Simulation summary

SnS [Ama2], temperature: 600, bands: hse06, carriers: holes, doping: 19; r2SCAN's bands fitted to HSE06's (with spin-orbit coupling); band gap of the bands used, in HSE06 with spin-orbit coupling: 0.67 eV
MgGa2SnAs4 [I-42m]; r2SCAN's bands fitted to HSE06's (with spin-orbit coupling); band gap of the bands used, in HSE06 with spin-orbit coupling: 1.10 eV